## ZnO in P63mc, wurtzite structure, under a constant hydrostatic tension of 2 GPa, in shear on (0001) along [1-100], other stresses relaxed, stress and strain counted from the hydrostatic state
DFT (r2SCAN) results
strain normal to the plane (at 1.4% shear strain): 0.0 %
strain normal to the plane (at 3.5% shear strain): 0.0 %
strain normal to the plane (at 7% shear strain): 0.1 %
strain normal to the plane (at 10.5% shear strain): 0.2 %
strain normal to the plane (at 14% shear strain): 0.3 %
strain normal to the plane (at 17.5% shear strain): 0.4 %

## ZnS in F4̄3m, under (111)[112̄] shear, all other stress components relaxed
DFT (r2SCAN) results
strain normal to the plane (at 1.4% shear strain): 0.0 %
strain normal to the plane (at 3.5% shear strain): 0.0 %
strain normal to the plane (at 7% shear strain): 0.0 %
strain normal to the plane (at 10.5% shear strain): -0.1 %
strain normal to the plane (at 14% shear strain): -0.2 %
strain normal to the plane (at 17.5% shear strain): -0.3 %

## Mo₃Al in Pm3̄n, Cr₃Si-type phase, under pure shear stress on (001) along [010]
DFT (r2SCAN) results
strain normal to the plane (at 1.4% shear strain): 0.0 %
strain normal to the plane (at 3.5% shear strain): 0.0 %
strain normal to the plane (at 7% shear strain): 0.2 %
strain normal to the plane (at 10.5% shear strain): 0.4 %
strain normal to the plane (at 14% shear strain): 0.6 %
strain normal to the plane (at 17.5% shear strain): 1.0 %

## TiN in Fm3̄m, under (111)[112̄] shear, all other stress components relaxed
DFT (r2SCAN) results
strain normal to the plane (at 1.4% shear strain): 0.0 %
strain normal to the plane (at 3.5% shear strain): 0.1 %
strain normal to the plane (at 7% shear strain): 0.5 %
strain normal to the plane (at 10.5% shear strain): 1.1 %
strain normal to the plane (at 14% shear strain): 1.8 %